Computed values

| Formula | System | Method | Remark | Net Ir growth per cycle (300 °C) [atoms/nm²] | Net Ir growth per cycle (400 °C) [atoms/nm²] |
|---|---|---|---|---|---|
| IrCp(CO)2/HCHO thermal ALD process for Ir on Ir(111) | doses: 10 Pa for 2 s then 100 Pa for 10 s, with 5 s purges | a mean-field microkinetic model on RPBE//rev-vdW-DF2 (worse than guessing on published processes) | this model missed its lab check; the precursor already loosens a ligand as it lands; the model has no sink for the precursor's carbon, so any that stays limits growth; no growth of Ir, with solid C favoured; that may be false, as this functional puts deposition too far uphill | 0.00 | 0.00 |